DFT results

In2YBa (P4/mmm), (110) facet, 8.3 Å thick film
functional: DFT-PBEsol
γ_surf: 0.68 J/m^2

TiRhCoIn (I-4m2), Ni substituting for Co, 1 in 8
functional: vdW-DF2
remark: doubtful: it includes the strain energy of another functional's geometry
substitution energy: -0.01 eV

Ga7N4P3 (Cm)
functional: DFT-r2SCAN
cell length a: 6.009 Å
b-axis length: 3.470 Å
c-axis lattice parameter: 20.10 Å

Ni2CoFe (P-3m1), (10-10) facet, 8.5 Å thick film
functional: DFT-r2SCAN
remark: doubtful: it includes the strain energy of another functional's geometry
γ_surf: 2.25 J/m^2